Simulation summary

formula, case, method, remark, result
N3≡Ga• dangling bond near the HfO2/GaN(0001) interface, "0.7 Å into the GaN from interface 1, the Ga face, (0001), of GaN against HfO2", r2SCAN, one site in one model; the same calculation in HSE06 failed its lab check on Si and SiC, transition level above valence band of GaN (+1/0) 2.18 eV
Ga dangling bond (backed by three N) with added Cl near the interface of SiO2 on the polar faces of GaN, "0.7 Å into the GaN from interface 1, the Ga face, (0001), of GaN against SiO2", HSE06, one site in one model; a lower structure may be missing; the passivant also bonds to other atoms; the passivant doesn't stay bonded at the defect; the defect moves or rebonds away from this site; this method missed its lab check, transition level above valence band of GaN (+2/0) 0.19 eV
vacant N site near the boundary between Al2O3 and GaN(0001), "6.1 Å into the GaN from interface 2, the N face, (000-1), of GaN against Al2O3, at a site bonded to 4 Ga", HSE06, one site in one model; a metastable level; this method missed its lab check, transition level above valence band of GaN (+2/+1) 0.54 eV; transition level below conduction band of GaN (+2/+1) 2.67 eV; transition level above valence band of amorphous Al2O3 (+2/+1) 2.03 eV; transition level below conduction band of amorphous Al2O3 (+2/+1) 3.40 eV
N vacancy near the interface of Si3N4 on the polar faces of GaN, "5.3 Å into the amorphous Si3N4 from interface 2, the N face, (000-1), of GaN against Si3N4, at a site bonded to 3 Si", HSE06, one site in one model; a metastable level; includes a wider rearrangement of the stack; not converged with the cell's size; this method missed its lab check, transition level above valence band of GaN (+3/+2) 2.03 eV; transition level below conduction band of GaN (+3/+2) 1.18 eV; transition level above valence band of amorphous Si3N4 (+3/+2) 1.59 eV; transition level below conduction band of amorphous Si3N4 (+3/+2) 2.85 eV
N vacancy near the interface of Al0.25Ga0.75N strained in-plane to the GaN(0001) lattice, "6.0 Å into the Al0.25Ga0.75N from interface 1, the Ga face, (0001), of GaN against Al0.25Ga0.75N, at a site bonded to 1 Al + 3 Ga", HSE06, one site in one model; a metastable level; this method missed its lab check, transition level above valence band of GaN (+3/+2) 0.74 eV; transition level below conduction band of GaN (+3/+2) 2.48 eV; transition level above valence band of Al0.25Ga0.75N (+3/+2) 0.89 eV; transition level below conduction band of Al0.25Ga0.75N (+3/+2) 2.82 eV; transition level above valence band of GaN (+2/+1) 0.51 eV; transition level below conduction band of GaN (+2/+1) 2.70 eV
N dangling bond (backed by three Ga) with S in place of the N near the interface of Al2SiO5 on GaN(0001), "1.2 Å into the GaN from interface 2, the N face, (000-1), of GaN against Al2SiO5", r2SCAN, one site in one model; the same calculation in HSE06 missed its lab check, transition level above valence band of GaN (+1/0) 0.51 eV
"V_Ga close to the coherent Al0.5Ga0.5N/GaN(0001) heterointerface, Al0.5Ga0.5N strained to GaN", "6.0 Å into the Al0.5Ga0.5N from interface 2, the N face, (000-1), of GaN against Al0.5Ga0.5N, at a site bonded to 4 N", r2SCAN, one site in one model; one charge is only metastable; a broken-symmetry spin state; the same calculation in HSE06 missed its lab check, transition level above valence band of GaN (+1/0) -0.20 eV